Calculated properties

reaction SiH2I2* → SiHI2* + H* on Si-terminated C54-TiSi2(111) precovered with 3.9 (Cp) per nm², supercell area of 1.82 nm² / harmonic transition-state theory on RPBE//rev-vdW-DF2 (remark: an adsorbed state may be short-lived; it may split as it lands; the layer has a lower arrangement that the search missed; the layer rearranges into a higher form than its reference, and a lower one may exist; only an estimate, as no saddle converged; the reactant is unbound in this method, so this means little) / log10 of the rate constant of the forward reaction in s⁻¹ at 200 °C: -9.2 / log10 of the rate constant of the forward reaction in s⁻¹ at 300 °C: -5.5 / log10 of the rate constant of the forward reaction in s⁻¹ at 400 °C: -2.8
cubic nickel disilicide in Fm-3m, randomly placed Co atoms on Ni sites, Ni-site fraction 36%, overall site fraction 12.1/100 / DFT-PBEsol / typical spacing from one cobalt atom to the closest other cobalt atom: 3.77 Å / typical nearest-neighbor distance from Co to Ni: 3.76 Å / typical nearest-neighbor distance from Co to Si: 2.28 Å / typical spacing from one nickel atom to the closest other nickel atom: 3.75 Å / typical nearest-neighbor distance from Ni to Si: 2.30 Å / typical spacing from one silicon atom to the closest other silicon atom: 2.64 Å
S/Al(100) with 3.1 S atoms nm⁻² adsorbed on the originally clean surface, 1.27 nm² supercell / r2SCAN+rVV10 (remark: a rebuilt layer, which a real surface needn't reach) / back bonds broken per computational cell: 4
free-standing ZrO2 slab (parent phase: polar orthorhombic Pca21, orientation: (101), cation layers: 8), polar axis: c, cell area: 37 Å², adsorbed H2O: 1 per face, H⁺ moved from positive to negative face: 1 / PBEsol on r2SCAN+rVV10 geometries (remark: not checked against measurements; the bare film is only metastable) / reaction energy ΔE_rxn for H2O uptake (per cell, bare-film reference, negative if downhill): -4.526 eV
AlAs:Cd (F-43m, N_Cd = 6.8×10²⁰ cm⁻³, 3.12% of Al sites), periodically repeated neutral dopants, lattice constants fixed at the undoped r2SCAN values, no SOC / LAK on r2SCAN geometries (remark: not checked against measurements) / free holes per dopant: 1
amorphous indium zinc oxide with an atomic In:Zn ratio of 1:1, O atom (bonded to 2 In and 1 Zn at 1.90 to 2.09 Å), pristine structure from quench run 6 / DFT-r2SCAN (remark: such values missed their lab check; a learned potential made the glass) / C_Q(¹⁷O): 4.96 MHz / asymmetry parameter η of the electric field gradient tensor: 0.42
initially bare InP(110), after adsorbing 10.9 H per nm², 1.47 nm² cell / r2SCAN+rVV10 (remark: a rebuilt layer, which a real surface needn't reach; from a provisional projection) / post-modification mean ICOHP of surviving back bonds to P at surface In bonded to 1 added H: -4.14 eV
gaseous AlCl2(NC4H8), name: dichloro(pyrrolidino)aluminium / G0W0@ωB97X-D3(BJ)//ωB97X-D3(BJ) (remark: not checked against measurements) / binding energy of occupied level 14, counted from the highest, with levels of like energy grouped: 15.2 eV / binding energy of occupied level 15, counted from the highest, with levels of like energy grouped: 16.5 eV / binding energy of occupied level 16, counted from the highest, with levels of like energy grouped: 17.2 eV / binding energy of occupied level 17, counted from the highest, with levels of like energy grouped: 19.4 eV / binding energy of occupied level 18, counted from the highest, with levels of like energy grouped: 19.6 eV / binding energy of occupied level 19, counted from the highest, with levels of like energy grouped: 23.4 eV
InAs(110) surface without adsorbates, reaction SiH3(NiPr2) → SiH3* + NiPr2* (dissociative adsorption), 1.57 nm² supercell / r2SCAN+rVV10 / transition-state Bader charge of the reacting In atom: 0.95 e / transition-state Bader charge of the reacting As atom: -0.93 e / transition-state Bader charge of the reacting Si atom: 2.61 e / transition-state Bader charge of the reacting N atom: -1.28 e
L10 TiAl(101) / 7.2 O atoms per nm² / L10 TiAl(101) junction, sequence from the lowest layer up, close-packed rows parallel, top and bottom leads aligned / PBEsol + Landauer transport (remark: the same calculation in r2SCAN missed its lab check on sharp joins of pure metals; an idealized interface; its magnetic state is unsure) / specific resistance (resistance × area): 1.96 fΩ m² / mean electron reflectance: 63.0 % / G/A (Landauer): 0.3216 ×10¹⁵ S/m²
hydrolytic cleavage of the silicon–oxygen bond of the SiO2 model compound Si(OSiH3)(OH)2-OSiH3 by H2O in an aqueous medium, associative route in pure H₂O, 2 explicit waters in addition to the reactants / ωB97M-V/C-PCM//B3LYP-D4 (remark: this method missed its lab check) / reactant-complex free energy at 25 °C, referenced to the free reactants: 14.8 kJ/mol / Gibbs free energy change at 25 °C from the separated reactants to transition state 1 (Si-O bond-forming step): 58.2 kJ/mol / Gibbs free energy of the first intermediate (adduct) relative to the separated reactants at 25 °C: 55.4 kJ/mol / relative free energy at 25 °C of the adduct formed as the second intermediate, with the sum of the isolated reactants set to zero: 98.1 kJ/mol / G(product complex) − G(separated reactants) at 25 °C: 30.7 kJ/mol
amorphous 3:1:2 indium-gallium-zinc oxide, Ga atom (bonded to 4 O; 3.42 Å from the defect) at interstitial H (charge +1; as a hydroxyl; nearest metals Zn at 2.4 Å, Zn at 2.5 Å, Zn at 2.7 Å, Zn at 2.8 Å and Ga at 3.1 Å) / DFT-r2SCAN (remark: not checked against measurements; a learned potential made the glass; without the cell's charged background, about 0.2 eV higher per unit of positive charge; with the core hole its sign may differ) / initial-state Ga 1s binding energy relative to the average for gallium in the defect-free film: -0.01 eV / defect-induced initial-state shift in the Ga 1s binding energy of the same atom: 0.19 eV
the reaction Al(C2H5)2* + CuCl* → Al(C2H5)2Cl* + Cu* on Al/Cu-terminated θ-CuAl2(101) / harmonic transition-state theory on RPBE//rev-vdW-DF2 (remark: the saddle is only one stage's, and another may be higher; DFT didn't follow the whole path) / log10(k_f/s⁻¹) at 200 °C, per site at unit coverages: 10.9 / log10(k_f/s⁻¹) at 300 °C, per site at unit coverages: 11.1 / log10(k_f/s⁻¹) at 400 °C, per site at unit coverages: 11.2 / base-10 logarithm of the per-site reverse rate constant in s⁻¹ at 300 °C and unit coverages: 9.4
amorphous In-Ga oxide (In:Ga = 1:1), In atom (with a share of the trapped electrons; neighbours O at 2.15, 2.18, 2.20 and 2.47 Å; nearest metal Ga at 2.70 Å; 2.86 Å from the defect) at interstitial H (charge -1; as a hydroxyl; nearest metals Ga at 2.3 Å, Ga at 2.5 Å, In at 2.6 Å, Ga at 2.6 Å and In at 2.9 Å) / HSE06 on r2SCAN geometries (remark: such values missed their lab check, which had only other elements; a learned potential made the glass; metals trap two of the electrons, and in HSE06 such forms are almost never as stable as charge +1; includes a lasting rearrangement of the glass; the sign means little, as η is near 1) / ¹¹⁵In C_Q: 244 MHz / asymmetry parameter η of the electric field gradient tensor: 0.95
amorphous indium gallium oxide with an atomic In:Ga ratio of 1:2, O atom (bonded to 1 In and 2 Ga; 3.76 Å from the defect) at an O vacancy holding one H (charge -1; as H on metal; the missing O was bonded to 2 In and 2 Ga; nearest metals In at 1.8 Å, Ga at 2.0 Å, In at 2.1 Å, Ga at 2.5 Å and Ga at 3.7 Å) / HSE06 on r2SCAN geometries (remark: such values missed their lab check; a learned potential made the glass; metals trap two of the electrons, and in HSE06 such forms are almost never as stable as charge +1) / C_Q(¹⁷O): 5.46 MHz
wurtzite Zn0.67Mg0.33O with Sc on 12.5% of the cation sites and compensating vacancies on 6.25% of the cation sites, stress-free, one quasi-random Zn23Mg16Sc6O48 cell, single domain / r2SCAN+rVV10 (remark: this method missed its lab check; uncertain, as one strain is very soft) / d31 piezoelectric coefficient: -133.8 pm/V / d15 piezoelectric coefficient: -6.5 pm/V
lone H ad-atom on Au(100) / r2SCAN+rVV10 / closest Au separation at the diffusion saddle point (lowest-barrier hop): 1.69 Å / vertical distance above the clean surface's outermost atom at the saddle of the minimum-barrier hop: 0.82 Å / Bader charge in the transition state (TS) of the easiest hop: -0.04 e / adatom local spin magnetic moment, magnitude, by Hirshfeld analysis at the saddle of the minimum-barrier hop: 0.00 μB
α-cristobalite SiO2(101) with 4.9 single silanols per nm², reaction O-B(OiPr)2* + H2O → O-B(OH)(OiPr)* + iPrOH (co-reactant's ligand exchange; following O-H* + B(OiPr)3 → O-B(OiPr)2* + iPrOH; the grafted B is bonded to one O of the surface), 1.63 nm² cell / transition-state theory on HSE06-D3(BJ)//r2SCAN+rVV10 with a ωB97M-V cluster correction (remark: r2SCAN+rVV10 missed its lab check on barriers; the products lie above the transition state) / log10 of the first-order rate constant in s⁻¹ for barrier crossing from the adsorbed state at 300 °C: 5.0 / log10 of the first-order rate constant in s⁻¹ for barrier crossing from the adsorbed state at 400 °C: 5.9
gallium(III) nitride, Ga-site Os (Os_{Ga}), charge +2, spin 1/2, about Cs symmetry, nucleus: Ga with 4 N at 1.91 to 2.06 Å, 3.17 Å from the atom with the most spin, mean of 2 alike / PBEsol on HSE06 geometries (remark: the isotropic part lacks core polarization) / gallium-69 contact hyperfine constant: 63.9 MHz / anisotropic part (A∥ − a_iso)/2 of the ⁶⁹Ga hyperfine interaction: 7.14 MHz
substitutionally Sb-doped MgZnO2 (Pmc21, 12.5% of Mg sites, 2.6×10²¹ cm⁻³), ordered alloy, charge-neutral dopants repeated periodically, cell at the pristine-host r2SCAN lattice, dopant site symmetry m (Cs), spin-orbit omitted / TASK on r2SCAN geometries (remark: not checked against measurements; the host is distorted throughout the cell; another form is close in energy, and other methods may prefer it) / mean energy of the majority-spin Sb p level in the conduction band (above the valence band edge): 5.22 eV / bottom of the majority-spin Sb p level in the conduction band (above the valence band edge): 4.14 eV / top of the majority-spin Sb p level in the conduction band (above the valence band edge): 6.78 eV / filling of the majority-spin Sb p level in the conduction band: 0.0 % / share on Sb of the majority-spin Sb p level in the conduction band: 41 %
SiO2/Si(001), O atom (bonded to 2 Si at 1.63 Å with an angle of 128°; 1.5 Å from the defect's centre; 1.8 Å into the amorphous SiO2 from the interface) at a regular Si-Si bond with added 2 F (charge 0; 1.1 Å into the amorphous SiO2 from the interface) in a stack / PBEsol ΔSCF on HSE06 geometries (remark: atoms' shifts narrowly missed their lab check; one small model of the interface; atoms move off their sites) / O 1s core-level shift (CLS) referenced to the same atom in the defect-free cell: 0.16 eV / contribution of initial-state effects to the oxygen 1s XPS shift compared with the same atom without the defect: -0.15 eV / O 1s ΔBE, final-state part (with defect minus without, same atom): 0.31 eV
gas-phase reaction TiI4 + CH3SH → Ti(CH3S)I3 + HI / transition-state theory with Eckart tunneling on r2SCAN-D4//ωB97X-D3(BJ) (remark: the same calculation in ωB97M-V missed its lab check on rates) / log10 of the high-pressure-limit rate constant (cm³ molecule⁻¹ s⁻¹) at 100 °C: -22.7 / log10 of the high-pressure-limit rate constant (cm³ molecule⁻¹ s⁻¹) at 200 °C: -20.8 / log10 of the high-pressure-limit rate constant (cm³ molecule⁻¹ s⁻¹) at 300 °C: -19.5 / log10 of the high-pressure-limit rate constant (cm³ molecule⁻¹ s⁻¹) at 400 °C: -18.5
gallium(III) arsenide, Be-Sn pair (Be_{Ga}–Sn_{Ga}), charge 0, Cs symmetry, local vibrational mode: the highest of 3 / PBEsol at r2SCAN's lattice / harmonic vibrational frequency (64-site supercell, single k-point): 498 cm⁻¹
aqueous cleavage of the Si-C bond of SiF3-CH2SiH3 (a cluster model of SiC or SiCO) by F⁻ with NH4⁺, reactants plus 3 explicit H2O, preformed etchant complex conc. 1 M, associative mechanism / r2SCAN-D4/SMD//B3LYP-D4 (remark: this method missed its lab check) / effective activation Gibbs energy at 25 °C (maximum rise above the lowest preceding minimum, reactants and off-path minima included): 106.9 kJ/mol / log10 of the Eyring rate constant per bond (s⁻¹) at 25 °C and 1 M preassociated etchant: -5.9
C_Si near the SiO2/4H-SiC heterointerface, model 3 with both polar faces, 1.7 Å deep in a-SiO2 on Si-face 4H-SiC (0001), interface 1, 4 O neighbours / DFT-HSE06 (remark: one site in one model; a metastable level; this method missed its lab check) / thermodynamic charge-state transition energy (-1/-2) measured from the valence band top of 4H-SiC: 2.32 eV / ε(-1/-2) relative to the conduction band minimum of 4H-SiC, measured downward: 0.82 eV / -1/-2 trap level above the valence band edge of amorphous SiO2: 4.89 eV / (-1/-2) charge transition level below the CBM of amorphous SiO2: 2.58 eV
reaction Ru(tmm)(CO)3* → Ru(tmm)(CO)2* + CO* on Ru(10-15) precovered with 8.9 O per nm², 1.69 nm² cell, tmm: trimethylenemethane / harmonic transition-state theory on r2SCAN+rVV10//rev-vdW-DF2 (remark: the same calculation in rev-vdW-DF2 missed its lab check on clean surfaces' barriers; the layer has a lower arrangement that the search missed; the barrier may be far too high, as the path may not begin at the reactant's lowest pose; the layer rearranges into a higher form than its reference, and a lower one may exist; the search may have missed a lower arrangement of the layer; may be too fast, as any rise to the separated fragments isn't counted) / log10 of the reactive uptake coefficient at 300 °C, excluding site blocking by the layer: 0.0
silicon, Al-O pair (Al_{Si}–O_{i}), total magnetization (μB): 0 for q = +1, 1 for q = 0 / HISS (remark: one charge is never the lowest (negative U); one vibration describes it poorly; such values missed their lab check) / effective vibrational quantum ħΩ at charge +1 along the generalized coordinate Q between charge states +1 and 0: 39 meV / effective vibrational quantum ħΩ at charge 0 along the generalized coordinate Q between charge states +1 and 0: 24 meV
monoclinic hafnia, Hf-site Sc (Sc_{Hf}), charge +1, spin 1, about C1 symmetry, nucleus: Hf with 7 O at 2.04 to 2.24 Å, 2.16 Å from the atom with the most spin / r2SCAN on HSE06 geometries (remark: a lower, rearranged state exists) / N↑ − N↓ in the atom's Voronoi cell: -0.013 electrons
Br/Rh(111) with 1.3 Br atoms nm⁻² adsorbed on the originally clean surface, reaction Br(g) → Br(surface), 0.75 nm² supercell / r2SCAN+rVV10 (remark: this method missed its lab check; its electronic state is in doubt; r2SCAN+rVV10's magnetism here may be an artefact) / mean ΔE_rxn from zero up to this coverage: -3.59 eV
perovskite SrZrO3:Sc,F (1 Sc_Zr + 1 F_O per 8 f.u.), most favorable arrangement found, cell and ions relaxed, space group P1, referred to pseudo-cubic axes a ≤ b ≤ c / DFT (LDA) (remark: the same calculation in r2SCAN+rVV10 missed its lab check) / a-axis soft-mode frequency: 119 cm⁻¹ / b-axis soft-mode frequency: 221 cm⁻¹ / soft-mode wavenumber along c: 215 cm⁻¹ / soft-mode dielectric strength normalised to the sum over all polar phonons (E ∥ a): 0.14 / soft-mode dielectric strength normalised to the sum over all polar phonons (E ∥ b): 0.16 / soft-mode fraction of the ionic dielectric constant along c: 0.12
AlN(10-10) with one OH on each surface Al atom and one H on each surface N atom, adsorbed product of the step O-H* + InMe3 → O-InMe2* + CH4, 1.08 nm⁻² coverage / r2SCAN on r2SCAN+rVV10 geometries (remark: the surface is metastable, as it has a lower form; the product may have lower forms) / change in the vacuum energy level from the adsorbate-free to the adsorbate-covered surface: -0.08 eV
antimony at the Σ5 (001) twist grain boundary in face-centered cubic copper, Cu substitutional site, 1.1 Å off the boundary plane, 1 solute/0.64 nm² / DFT-r2SCAN (remark: this method missed its lab check) / ΔE_seg (bulk Cu substitutional reference, negative = exothermic segregation): -0.57 eV